Computed values

* Ta2WTeS5 (space group Cm): r²SCAN+D3(BJ) near-Fermi-level density of states (DOS, window half-width ≈ 0.4 eV) 0.244 states/eV per atom